NbScO$_{4}$ (Cmc2$_{1}$); HSE06; frequency of the lowest Γ-point optical mode (negative values denote imaginary frequencies): 56.70 cm⁻¹
Zr$_{2}$Si$_{2}$TeSe (P4mm); r2SCAN; frequency of the lowest Γ-point optical mode (negative values denote imaginary frequencies): 83.62 cm⁻¹